DFT results

free-standing (111) slab of monoclinic (P21/c) HfO₂ with 5 cation layers, surface loading of 4 HF for every 49 Å² of each face
functional: r2SCAN+rVV10
remark: the same calculation in HSE06 missed its lab check; sensitive to the arrangement of H; the k-mesh can miss a band edge
ionisation energy (from the bulk band edge, mean of both faces): 7.84 eV

β-Si₃N₄, H–B defect pair (Hᵢ–B_Si), charge -1, spin 1/2, about C1 symmetry, nucleus: H with 3 N at 2.35 to 2.50 Å and 2 Si at 2.57 to 2.63 Å, part of the defect and with the most spin
functional: DFT-HSE06
remark: this charge is never the stable one
isotropic ¹H hyperfine coupling a: 1355 MHz
axial ¹H hyperfine coupling b (A∥ = a + 2b): -1.25 MHz
net spin on the atom (in its Voronoi cell): 0.799 electrons
net s spin on the atom (in its PAW sphere): 0.362 electrons
net p spin on the atom (in its PAW sphere): 0.001 electrons

WO(CH₃)F₃···Al(CH₃)₂F product complex formed by gas-phase ligand exchange between WOF₄ and Al(CH₃)₃, singlet state
functional: PBE0-D3(BJ)//ωB97X-D3(BJ) (ωB97X-V for some structures)
remark: not checked against measurements
enthalpy at 298 K relative to the separated reactants: -175.3 kJ/mol

α-cristobalite SiO2(101) with 4.9 Si-CH3 per nm², C atom (in C2H6N; bonded to 3 H and N; 4.6 Å above the adsorbate-free surface's top heavy atom; one of 2 alike) of reacted Sn(NMe2)4 (split into C7H21N3Sn (with CH3 from the slab, with no bond to the surface) and C2H6N (on Si)), coverage 0.61 per nm²
functional: HSE06 ΔSCF on r2SCAN+rVV10 geometries
remark: not checked against measurements; other products may be lower
core-level C 1s binding-energy shift (relative to C bonded to 3 H and N in gaseous Sn(NMe2)4): -0.02 eV